Computed values

crystal, space group, system, method, remark, result
Co5W, #65, -, LDA, -, density of states within about 0.2 eV of the Fermi energy 1.401 states/eV per atom; DOS spin polarization near EF -19.30 %; highest spin magnetic moment among all atomic sites 0.962 μ_B
Ti2LaBaN5, #123, on the lattice of BaLaTi2O5, r²SCAN, -, density of states within about 0.2 eV of the Fermi energy 0.597 states/eV per atom; G_Hill 82.91 GPa; E_VRH 217.2 GPa; C11 318.3 GPa; C12 155.7 GPa; C13 126.6 GPa
Ga4N3P, R3m, -, r²SCAN, -, density of states within about 0.2 eV of the Fermi energy 0.049 states/eV per atom
Y3Ge7, #65, +2.4% biaxial strain in the (001) plane, GGA-PBEsol, -, density of states within about 0.2 eV of the Fermi energy 0.393 states/eV per atom; strain energy per atom 9.399 meV/atom; half-trace of the in-plane stress tensor (compression negative) 3.027 GPa
GaIn2Mg3Sr3, #189, on the lattice of Ca3Mg3In2Ga, r²SCAN+SOC, doubtful, density of states within about 0.2 eV of the Fermi energy 0.549 states/eV per atom
La3PdNi2, P4/mmm, -, LDA (VWN), -, density of states within about 0.2 eV of the Fermi energy 0.923 states/eV per atom
Pt3Pd3Rh2, #21, -, MGGAC, -, density of states within about 0.2 eV of the Fermi energy 1.727 states/eV per atom
CuTiSc, #65, -, optB88-vdW, -, density of states within about 0.2 eV of the Fermi energy 1.485 states/eV per atom; highest spin magnetic moment among all atomic sites 0.000 μ_B
InZnPO, #26, -0.75% uniaxial strain along [100], r²SCAN, -, density of states within about 0.2 eV of the Fermi energy 0.049 states/eV per atom; strain energy per atom 0.356 meV/atom; uniaxial normal stress (compression negative) -0.801 GPa
Ni3Mo, #166, on the lattice of MoPd3, r²SCAN, -, density of states within about 0.2 eV of the Fermi energy 1.310 states/eV per atom; mean Fermi velocity ⟨vF⟩ 3.033 10⁵ m/s
TmRbSe2, #166, -, PBEsol+SOC, -, density of states within about 0.2 eV of the Fermi energy 2.050 states/eV per atom; highest spin magnetic moment among all atomic sites 1.429 μ_B; max. abs. orbital moment on a single atom 2.507 μ_B
Co3Pt3Cu, Cm, +4.5% shear strain between [001] and [010], HSE, "doubtful: the run may have ended in a false, metastable or unconverged electronic or spin state", density of states within about 0.2 eV of the Fermi energy 0.294 states/eV per atom; DOS spin polarization near EF -16.58 %; highest spin magnetic moment among all atomic sites 2.322 μ_B